Calculated properties

AuCu3-type TbTl$_3$; r²SCAN (remark: metallic, and in good metals electrons carry most of the heat); K/G: 3.00; longitudinal speed of sound: 2.57 km s⁻¹; transverse wave speed c$_T$: 1.24 km s⁻¹; Debye-averaged speed of sound: 1.39 km s⁻¹; Debye temperature (Θ$_D$): 139 K; κ$_{min}$: 0.32 W/mK
NbSbO$_4$ in Pna2$_1$; r²SCAN; K/G: 1.69; longitudinal speed of sound: 4.77 km s⁻¹; transverse wave speed c$_T$: 2.74 km s⁻¹; Debye-averaged speed of sound: 3.04 km s⁻¹; Debye temperature (Θ$_D$): 380 K; κ$_{min}$: 1.0 W/mK